Computed values

With PBE, we obtain for ScMn5Sn2C2 (I4/mmm) a lattice parameter a of 5.760 angstrom, a cell parameter along the c axis of 8.576 angstrom, a density of 6.783 g/cm³, a mean nearest-neighbour distance of 2.228 angstrom, a minimum first-shell coordination distance d_min of Mn of 2.039 angstrom and a d_max from Mn to its first coordination shell of 2.050 angstrom.
Calculations on WTiO5 (Pmn21, No. 31) (-1.2% (001) biaxial strain) with r2SCAN yield a lattice parameter a of 3.746 angstrom, a lattice constant b of 3.827 angstrom, a cell parameter along the c axis of 12.70 angstrom, a density of 5.684 g/cm³, a mean nearest-neighbour distance of 1.809 angstrom and a minimum first-shell coordination distance d_min of O of 1.714 angstrom.
With PBE, we obtain for Ga8P7As (F-43m) (+1.5% biaxial strain in the (111) plane) a lattice parameter a of 11.15 angstrom, a density of 4.068 g/cm³, a mean nearest-neighbour distance of 2.396 angstrom, a minimum first-shell coordination distance d_min of Ga of 2.384 angstrom and a d_max from Ga to its first coordination shell of 2.467 angstrom.
With PBEsol, we obtain for Gd2Au2GaP (P-6m2) a lattice parameter a of 4.315 angstrom, a cell parameter along the c axis of 7.635 angstrom, a density of 10.91 g/cm³, a mean nearest-neighbour distance of 2.701 angstrom, a minimum first-shell coordination distance d_min of Ga of 2.491 angstrom and a d_max from Ga to its first coordination shell of 2.491 angstrom.